| compound | space group | case | functional | remark | result |
|---|---|---|---|---|---|
| CH3C(CH2)CH3(a) → CH3C(CH)CH3(a) + H(a) on RuAl(110)-Al/Ru | - | - | r²SCAN+rVV10//rev-vdW-DF2 | the same calculation in rev-vdW-DF2 missed its lab check; the slab's lower magnetic state isn't used | activation energy from the adsorbed reactant 0.30 eV; Ea,app (from the gas-phase reactant) -1.16 eV |
| Ge(100)-2×1 with the dangling bond of every dimer atom saturated by one H | - | etch step (*Ge)2(*GeH)Ge• + Br2(g) → (*Ge)2(*GeH)GeBr + Br(g) (the dangling bond taking Br from Br2), 1.28 nm² supercell | rev-vdW-DF2//r²SCAN+rVV10 | not checked against measurements; other bonds change too; without the halogen atom's spin-orbit coupling | reaction energy from separated reactants to separated products -0.88 eV; reaction energy from separated reactants to adsorbed products -2.20 eV |
| amorphous SiO2 terminated by -OSi(CH₃)₃ at 2.1 nm⁻² and -OH at 2.1 nm⁻² | - | etch step (*O)3Si(OH) + HF(g) + NH3(g) → (*O)3SiF + H2O(g) + NH3(g) (HF replacing OH, with NH3 as the proton's relay), reaction site: Si, initial bonds to O: 1.60, 1.61, 1.62 and 1.65 Å, bond broken: 1.62 Å, cell area: 1.45 nm² | transition-state theory on HSE06-D3(BJ)//r²SCAN+rVV10 with a ωB97M-V cluster correction | r2SCAN+rVV10 missed its lab check on barriers; a proton is already shared or passed in the adsorbed state; one patch of a glass that a learned potential made; one site of one small amorphous model; the products lie above the transition state | log₁₀[k(25 °C)/s⁻¹] for reaction from the adsorbed complex -3.8; log₁₀[k(250 °C)/s⁻¹] for reaction from the adsorbed complex 3.3; log₁₀[k(600 °C)/s⁻¹] for reaction from the adsorbed complex 7.1 |
| one carbon atom introduced into the amorphous Ru72B28 structure | - | in one cell, at the highest saddle of the easiest endless path, with nearby atoms Ru 1.89, Ru 1.90, Ru 2.05, Ru 2.13, Ru 2.31 Å away | DFT-r2SCAN | a learned potential made the glass | partial charge on carbon from Bader analysis -0.67 e; approximate partial molar volume of carbon (per atom) 7.0 Å^3; maximum atomic displacement in the host (occurring for B) 0.70 Å |
| V2N | P-31m | dissolved Ga, rich limits set by the pure elements or spontaneous vacancies, ignoring other compounds | DFT-r2SCAN | this method missed its lab check | equilibrium activation energy for diffusion by the V vacancy mechanism, relative to its most stable site (V-rich limit) 5.15 eV; equilibrium activation energy for diffusion by the V vacancy mechanism, relative to its most stable site (N-rich limit) 3.51 eV |
| cubic W | Pm-3n | S interstitial migration, H2S and H2 partial pressures of 1 bar each, dilute-solution approximation, compound formation neglected | PBEsol + harmonic transition-state theory on rescaled r²SCAN geometries and vibrations | not checked against measurements | log₁₀ of the permeability Φ (atoms m⁻¹ s⁻¹) at 100 °C -42.2; log₁₀ of the permeability Φ (atoms m⁻¹ s⁻¹) at 400 °C -14.6; log₁₀ of the permeability Φ (atoms m⁻¹ s⁻¹) at 800 °C -1.7 |
| the third transition state in the aqueous cleavage of the Si-Si bond of SiH2F-SiH3 (a cluster model of silicon) by F⁻ with NH4⁺ | - | 3 further explicit waters, etchant at 1 mol/L, its parts already together, associative path; at this point: 2 H transfers | B3LYP-D4/C-PCM | - | silicon–silicon separation along the bond to the leaving group 4.261 Å; imaginary frequency magnitude 1208 cm⁻¹ |
| isolated Zn adatom on 2 ML of pseudomorphic Zn on Cu(100) | - | - | RPBE | the same calculation in r2SCAN+rVV10 missed its lab check on metal adatoms; a lower site may have been missed; the adatom is metastable, as it's lower once it enters or rearranges the surface; the adatom is partly embedded, or the surface buckles under it; the added element's arrangement is assumed | adsorption energy relative to the free atom (negative = bound) -0.637 eV |
| orthorhombic Ru2Si (ruthenium silicide) | Pnma | off-center O_Ru, Ru (4c), 1NN: Si, 2.44 Å | DFT-PBEsol | not checked against measurements | ΔEf relative to the most stable O site (Ru-rich limit set by E_f = 0 for a native defect) 0.78 eV; ΔEf relative to the most stable O site (Si-rich limit set by E_f = 0 for a native defect) 0.20 eV; E_f − E_f,min for O sites at mid-range chemical potentials 0.45 eV |
| cubic SiC | F-43m | substitutional As on the Si site at the C-core 90° Shockley partial, Burgers vector 1/6⟨112⟩, line along ⟨110⟩, glide plane (111), core structure: glide set, with the double-period reconstruction, one defect per 12.3 Å of line | dielectric-dependent r²SCAN hybrid on r²SCAN geometries | the same calculation in r2SCAN missed its lab check in Si | defect–dislocation binding energy for q = +1, positive for attraction 0.25 eV |
| reconstructed amorphous InGaZnO4 with OH, then OH replaced by Cl at 3.4 per nm² | - | recoil ejection of Zn from the surface, kick along the outward normal to the Zn atom, which has 3 Zn-O and 1 Zn-Cl bonds to the surface and lies 1.79 Å below the highest atom, 1.16 nm² cell at 0 K, one trajectory after a recoil of 14.59 eV, the departing fragment being the kicked atoms with any ligands that hung on them, less any that have broken away | r²SCAN molecular dynamics | a learned potential made the glass | inward force on the departing fragment at 66.41 fs 2.40 eV/Å; inward force on the departing fragment at 81.41 fs 1.57 eV/Å; inward force on the departing fragment at 96.41 fs 1.78 eV/Å; inward force on the departing fragment at 114.41 fs 1.87 eV/Å; inward force on the departing fragment at 135.41 fs 1.72 eV/Å; inward force on the departing fragment at 165.41 fs -1.36 eV/Å |
| Au at the Σ13 (510)[001] STGB in bcc Mo | - | solute on the Mo site 1.6 Å away from the interface plane, boundary area of 0.76 nm² per solute atom | DFT-r2SCAN | this method missed its lab check | solute binding energy relative to a substitutional site in bulk Mo, negative if bound -0.49 eV |
| reaction Al(Me-amd)(CH3)* → Al(Me-amd)* + CH3* on Al/Cu-terminated θ-CuAl2(101) | - | Me-amd: N,N'-dimethylacetamidinate | harmonic transition-state theory on RPBE//rev-vdW-DF2 | - | log10(kf/s⁻¹) at 200 °C 9.3; log10(kf/s⁻¹) at 300 °C 10.0; log10(kf/s⁻¹) at 400 °C 10.5; log10 kb (s⁻¹ per site, unit coverages) at 300 °C 11.9 |
| amorphous InGaZnO_x (In/Ga/Zn molar ratio 10/1/1) | - | O atom (bonded to 3 In and 1 Ga; to 4 In without the defect; 2.27 Å from the defect) at an O vacancy holding two H (charge 0; as two H on metals; the missing O was bonded to 2 Ga and 1 Zn; nearest metals Ga at 1.6 Å, Ga at 2.1 Å, Zn at 2.1 Å, Ga at 3.2 Å and In at 3.5 Å) | LAK on r²SCAN geometries | such values missed their lab check; a learned potential made the glass; includes a lasting rearrangement of the glass | nuclear quadrupole coupling constant C_Q of ¹⁷O -2.59 MHz |
| As vacancy close to the interface between Al2O3 and the As-terminated GaAs(001) surface | - | 3.6 Å into the GaAs from interface 1, the upper As-terminated (001) face of GaAs against Al2O3, at a site bonded to 4 Ga | TASK | one site in one model; the defect moves or rebonds away from this site; not converged with the cell's size; the same calculation in HSE06 missed its lab check | E(-1/-3) − EV, with EV of GaAs 0.99 eV |
| amorphous In-Zn oxide (In:Zn = 2:1) | - | O atom (bonded to 3 In and 1 Zn at 1.91 to 2.33 Å), defect-free, quenched sample 6 | LAK on r²SCAN geometries | such values missed their lab check; a learned potential made the glass | nuclear quadrupole coupling constant C_Q of ¹⁷O 2.69 MHz |